compound	symmetry	case	method	remark	surface formation energy [J/m²]
PdTiSi2	P21/m	(010) surface plane, 3.5 Å film	LDA	doubtful: it includes the strain energy of another functional's geometry	1.77